Relaxed structures from a DFT study of the gas-phase abstraction Al(CH3)2Cl + NH2 → Al(CH2)(CH3)Cl + NH3

They can include metastable forms and fragments. Learned potentials proposed many of the starting structures.

The products' complex (1 Al, 2 C, 1 Cl, 8 H and 1 N atoms, doublet), relaxed in ωB97X-D3(BJ):
13
pbc="F F F"
Al -0.541 0.171 0.04
C 0.63 1.737 -0.02
H 0.082 2.625 -0.379
H 1.485 1.596 -0.706
H 1.038 2 0.971
C -1.126 -0.697 -1.594
H -0.663 -0.543 -2.58
H 1.475 -1.478 0.422
H -2.005 -1.355 -1.666
Cl -2.031 0.173 1.606
N 0.64 -1.239 0.95
H 0.093 -2.085 1.088
H 0.921 -0.903 1.868

The reactants' complex (1 Al, 2 C, 1 Cl, 8 H and 1 N atoms, doublet), relaxed in ωB97X-D3(BJ):
13
pbc="F F F"
Al -0.595 0.383 0.253
C 1.279 -1.003 0.865
H 0.687 -1.918 0.956
H 1.57 -0.484 1.782
H 1.908 -0.876 -0.021
C -1.043 -0.6 -1.367
H -1.191 -1.674 -1.172
H -0.265 -0.496 -2.142
H -1.986 -0.211 -1.789
Cl -1.715 0.056 2.029
N 0.256 1.944 0.206
H 0.319 2.583 0.984
H 0.776 2.297 -0.582
